HSE06 on r2SCAN geometries predicts that an O atom (bonded to 2 Ga and 1 Zn at 1.81 to 1.93 Å) in InGaZnO4 in a low-density amorphous state at 4.75 g/cm³ (quenched structure 1, no defects) (remark: such values missed their lab check; a learned potential made the glass) has a ¹⁷O quadrupole coupling C_Q (eQV_zz/h) of 5.24 MHz.